Simulation summary

Q: What does HSE06@PBE give for a 6H-ZnS(101̄0) slab (7.5 Å thin film)?
A: The electron affinity is 3.6 eV.
As measured, ZnS (cubic, F-43m) has an electron affinity of 3.9 eV (298 K).

Q: What does DFT-r2SCAN give for a Ga₂AlAs₃(010) slab in #36 (6.9 Å thin film)?
A: The electron affinity is 3.7 eV.